the gas-phase protolysis MoOF4 + CH3OH → MoO(CH3O)F3 + HF | ωB97X-D3(BJ) | reaction entropy ΔSr (298 K, 1 bar): -7.0 J/(mol K)
amorphous indium gallium zinc oxide with an atomic ratio of In:Ga:Zn = 2:1:2, 91 O atoms, defect-free, quenched sample 6 | r²SCAN (remark: not checked against measurements; a learned potential made the glass) | initial-state O 1s core-electron binding energy (CEBE) relative to the mean of all O atoms, averaged across the 15 with bonds to 3 In and 1 Zn: 0.11 eV | initial-state O 1s core-electron binding energy (CEBE) relative to the mean of all O atoms, averaged across the 4 with bonds to 1 In and 2 Ga: 0.17 eV | mean deviation of the initial-state 1s binding energy from the all-oxygen average for the 8 oxygen atoms bonded to 1 In, 1 Ga and 1 Zn: -0.27 eV | mean deviation of the initial-state 1s binding energy from the all-oxygen average for the 12 oxygen atoms bonded to 1 In, 1 Ga and 2 Zn: 0.26 eV | initial-state O 1s core-electron binding energy (CEBE) relative to the mean of all O atoms, averaged across the 4 with bonds to 1 In and 3 Zn: 0.29 eV